Intact adsorbed SiH3(NiPr2) on amorphous Al2O3 with 7.2 OH groups/nm² (adsorbate coverage of 0.90 per nm²) was studied in r2SCAN on r2SCAN+rVV10 geometries (remark: one small patch, and a learned potential made the glass; the surface is metastable, as it has a lower form), where its ΔE_vac relative to the adsorbate-free surface equals -0.42 eV. Within r2SCAN on r2SCAN+rVV10 geometries, reacted H2S (split into SH (on Hf) and H (on O)) on bare a-HfO2 (adsorbate coverage of 0.84 per nm²) (remark: one small patch, and a learned potential made the glass; other products may be lower) is found to have a ΔE_vac relative to the adsorbate-free surface of 0.13 eV. Intact adsorbed TiBr4 on amorphous SiO2 with 4.1 OH groups/nm² (adsorbate coverage of 0.69 per nm²) was studied in r2SCAN on r2SCAN+rVV10 geometries (remark: one small patch, and a learned potential made the glass; the surface is metastable, as it has a lower form), where its ΔE_vac relative to the adsorbate-free surface equals -0.04 eV. Reacted SiMe3Cl (split into C3H10OSi (with OH from the slab, with no bond to the surface) and Cl (on Ga)) on GaN(0001) with three OH and one H2O per four outermost Ga atoms, one on each (adsorbate coverage of 0.95 per nm²) was studied in r2SCAN on r2SCAN+rVV10 geometries (remark: the slab has an unscreened polarization field; the surface is metastable, as it has a lower form; other products may be lower), where its ΔE_vac relative to the adsorbate-free surface equals -0.23 eV. Within r2SCAN on r2SCAN+rVV10 geometries, reacted AlMe2Cl (split into CH3AlCl (on Ga and O) and CH3 (on Ga)) on bare β-Ga2O3(010) (coverage 0.73 per nm²) (remark: the surface is metastable, as it has a lower form; other products may be lower) is found to have a ΔE_vac relative to the adsorbate-free surface of -0.21 eV. Within r2SCAN on r2SCAN+rVV10 geometries, reacted trisilylamine (split into H8NSi3 (on O and Zn) and H (on Zn)) on hydroxylated w-ZnO(0001) with a bridging OH coverage of 5.6 nm⁻² (adsorbate coverage of 0.92 per nm²) (remark: the slab has an unscreened polarization field; other products may be lower) is found to have a ΔE_vac relative to the adsorbate-free surface of 1.42 eV. The adsorbed product of the step O-Ti(NMe2)3* + O3 → O-Ti(NMe2)2(NMeCH2-OOOH)* (earlier: Ti(NMe2)4 binds at O-H and loses NMe2 as HNMe2) on OH-terminated anatase TiO2(001) (4.7 terminal OH nm⁻²) (adsorbate coverage of 0.78 per nm²) was studied in r2SCAN on r2SCAN+rVV10 geometries (remark: the real surface's full reconstruction is left out; the product may have lower forms), where its ΔE_vac relative to the adsorbate-free surface equals -0.74 eV.